With DFT (PBEsol), we obtain for ScTiNi (space group P-62m) a density of states N(E) averaged over approximately EF ± 0.4 eV of 0.930 states/eV per atom.
Calculations on AgSn2Sb3 (space group Cc) with r2SCAN meta-GGA yield a density of states N(E) averaged over approximately EF ± 0.4 eV of 0.135 states/eV per atom.
With r2SCAN+rVV10, we obtain for substitutional lead on the indium site in Ni3AuInBi (space group P3m1) (1 in 6) a density of states N(E) averaged over approximately EF ± 0.4 eV of 0.519 states/eV per atom.
Calculations on substitutional silver on the magnesium site in MgRh2Bi4 (space group R-3m) (1 in 4) with rev-vdW-DF2 yield a density of states N(E) averaged over approximately EF ± 0.4 eV of 0.569 states/eV per atom.
With r2SCAN meta-GGA, we obtain for Ba6RhPd (space group C2/m) a density of states N(E) averaged over approximately EF ± 0.4 eV of 0.741 states/eV per atom.
With HSE03, we obtain for substitutional calcium on the magnesium site (next to 1 Al, 3 Mg and 12 Zn) in Mg3Zn8Al (space group R3m) (16.7% Ca) a density of states N(E) averaged over approximately EF ± 0.4 eV of 0.301 states/eV per atom.
Calculations on TaV3Pd4 (space group I4mm) with r2SCAN meta-GGA yield a density of states N(E) averaged over approximately EF ± 0.4 eV of 0.884 states/eV per atom and a mixing energy relative to TaPd and VPd in the P4/nmm structure of 21.75 meV/atom.
With r2SCAN meta-GGA, we obtain for Fe substituting for Ru (site 1 of 2) in TiTaRu2 (space group Cmmm) (1 in 12) a density of states N(E) averaged over approximately EF ± 0.4 eV of 0.702 states/eV per atom, a spin polarization around the Fermi energy of 8.78 %, a total spin moment per cell of 2.271 μ_B and a maximum atom-resolved spin moment of 2.224 μ_B.
With OFR2, we obtain for Rb2NbCl6 (space group Fm-3m) a density of states N(E) averaged over approximately EF ± 0.4 eV of 0.813 states/eV per atom.
Calculations on Cu3AsS4 (space group I-42m) with BEEF-vdW yield a density of states N(E) averaged over approximately EF ± 0.4 eV of 0.229 states/eV per atom.
With rVV10, we obtain for a neutral Pd vacancy in Ta2PdSe6 (space group C2/m) (45-atom cell) a density of states N(E) averaged over approximately EF ± 0.4 eV of 0.300 states/eV per atom.
Calculations on a neutral vanadium-on-phosphorus antisite defect in V5B2P (space group I4/mcm) (32-atom cell) with HSE06 hybrid DFT yield a density of states N(E) averaged over approximately EF ± 0.4 eV of 0.307 states/eV per atom.
Calculations on a neutral magnesium monovacancy (14-fold site) in Mg4PdAg2Sn (space group R-3m) (32-atom cell) with HSE06 hybrid DFT yield a density of states N(E) averaged over approximately EF ± 0.4 eV of 0.258 states/eV per atom.
Calculations on substitutional palladium on the iridium site in IrCoNi2Al4 (space group R-3m) (1 in 4) with HSE06 hybrid DFT yield a density of states N(E) averaged over approximately EF ± 0.4 eV of 0.213 states/eV per atom, a spin polarization around the Fermi energy of 13.73 %, a total spin moment per cell of 9.942 μ_B and a maximum atom-resolved spin moment of 1.587 μ_B.
With HSEsol, we obtain for CoPdNi4 (space group C2/m) a density of states N(E) averaged over approximately EF ± 0.4 eV of 0.235 states/eV per atom, a spin polarization around the Fermi energy of -14.14 % and a maximum atom-resolved spin moment of 2.106 μ_B.
Calculations on a neutral hydrogen interstitial in MgSc2InN (space group P4/mmm) (30-atom cell) with HSE12+SOC yield a density of states N(E) averaged over approximately EF ± 0.4 eV of 0.155 states/eV per atom.